Simulation summary

At the r2SCAN level, Zr2Pd2CuAuIn2 (P-4m2) shows an unscreened plasma frequency of 4.25 eV, a root mean square (RMS) electron velocity on the Fermi surface of 5.71 ×10⁵ m/s, a ρλ of 16.3 ×10⁻¹⁶ Ω m², an ω_p,min of 4.09 eV, a largest principal value of ω_p of 4.33 eV and a ρ × λ (best axis) of 15.6 ×10⁻¹⁶ Ω m².

At the r2SCAN level, Rb4Au7Sn2 (R-3m, no. 166) shows a partial DOS of Au 5d states at E_F per eV and Au atom of 0.046, a partial DOS of Sn 5s states at E_F per eV and Sn atom of 0.13 and a partial DOS of Sn 5p states at E_F per eV and Sn atom of 0.34.

According to r2SCAN shifted to the HSE06 gap, Mg2SnNb2O8 (C2/c, no. 15) has a refractive index for 589 nm light polarised parallel to the b-axis of 2.23, a n(589 nm) at 14° from c of 2.28 and an index of refraction at 589 nm along a principal axis tilted 16° from a of 2.39.

At the r2SCAN level, ScNiPt2 (I4/mmm) shows an absorption cross section per particle volume (C_abs/V) for a small sphere immersed in water, 400 to 700 nm of 12 μm²/μm³ and an absorption cross section per particle volume (C_abs/V) for a small sphere immersed in water, 700 to 1350 nm of 4.5 μm²/μm³.

According to r2SCAN+rVV10, Ba2Ag2Te3 (C2/m, no. 12) has a K/μ of 2.18, a v_l of 3.12 km s⁻¹, a transverse acoustic velocity of 1.67 km s⁻¹, an average sound velocity of 1.86 km s⁻¹, a T_D of 173 K and a κ_L,min of 0.35 W m⁻¹ K⁻¹.

At the r2SCAN level, Y2V2Ge2C (I4/mmm, no. 139) shows an EFG V_zz (Y) of -5.65 ×10²¹ V/m², an Y-site field-gradient asymmetry parameter of 0.10, an EFG V_zz (V) of -9.59 ×10²¹ V/m², a V-site field-gradient asymmetry parameter of 0.08, an absolute value of the nuclear quadrupole coupling constant of vanadium of 12.1 MHz and a highest ν_NQR(V) of 2.58 MHz.

According to r2SCAN, Rb2ReO2F4 (Cmc21, no. 36) has a heat of formation of -2.6 eV/atom.

According to r2SCAN shifted to the HSE06 gap, elpasolite K2LiScF6 (Fm-3m) has a long-wavelength refractive index of 1.45, a clamped-ion dielectric permittivity ε(∞) of 2.11, a refractive index at 589 nm of 1.46, a V_d of 99, an E_onset (direct absorption, α = 1/μm) of 9.55 eV and a calculated onset–gap separation (E_onset − E_gap) of 0.07 eV.